Simulation summary

Calculations on TaW2N5 in I4mm, no. 107 with DFT (r2SCAN) yield a net spin moment of 0.00 μB per atom.

Calculations on BiAlRuTe5 in P-3m1, no. 164 with r2SCAN+rVV10 (remark: the magnetic order is undecided) yield a net spin moment of 0.01 μB per atom.